antimony at the Σ11 (332)[1$\bar{1}$0] symmetric tilt boundary of body-centered cubic Mo, solute coverage of one atom per 0.93 nm² | r2SCAN meta-GGA (remark: only its sign was checked against measurements) | Δ(2γ_int) per solute atom in the Rice-Wang model, solute at its most stable site on either fracture surface (negative = embrittling): -2.53 eV | areal change in separation energy caused by the solute, for the most favorable site on either fracture surface: -0.44 J m-2